DFT results

| crystal | symmetry | functional | net magnetic moment [μB/atom] |
|---|---|---|---|
| SrMoO3 | C2/m | r2SCAN+U | 0.0 |
| GeV$_4$S$_8$ | I$\bar{4}$m2 | r²SCAN | 0.0 |
| GdPt₂Ge₂ | No. 129 | r²SCAN | 0.0 |
| Pd5Pt | C2/m | r²SCAN | 0.4 |
| Sc$_6$CAs$_2$ | P2$_1$/c | r²SCAN | 0.2 |
| TiBiSe$_2$ | C2/c | r²SCAN | 0.0 |
| SrCa2MgRh | P4/mmm | r²SCAN | 0.1 |
| Ga$_2$EuBr$_8$ | C2/m | r2SCAN+rVV10 | 0.6 |
| CrRbP$_2$O$_7$ | P2$_1$/c | r2SCAN+U | 0.0 |
| Zn$_8$TaZr$_3$ | R3m | r²SCAN | 0.0 |
| VMgLiF$_6$ | P4$_2$nm | r2SCAN+U | 0.2 |
| Pt$_6$NiCo$_5$ | Immm | r²SCAN | 1.1 |